## amorphous HfO$_2$ with a surface F density of 6.7 nm⁻², MoCl5 adsorbed on a full inhibitor layer of butanethiol (bound by BuSH + F* → C4H9S* + HF; 4.2 per nm²), less one molecule per cell,, 1.19 nm² supercell, gas pressure 10 Pa
transition-state theory on r2SCAN+rVV10 results
remark: not checked against measurements; one patch of a glass that a learned potential made; the slab has a lower form; with estimated vibrations
log10 θ$_{mol}$,eq (fractional, non-reactive) at 400 °C: -7.0